Simulation summary

## interstitial C at the asymmetric 52.2° grain boundary (3 -4 0)/(2 -11 10) (Σ75) in fcc Rh, site ranked 100 of 141 from the most stable by a learned potential, 0.92 solute atoms per nm²
r2SCAN results
remark: not checked against measurements; it moved off that site as it relaxed
ΔE_seg (reference: solute at its most stable site in bulk Rh, negative = favourable): -0.53 eV